Calculated properties

## La2SiO5(−101)/Pt(111) interface
r2SCAN+rVV10 results
interface distance d_int: 2.05 Å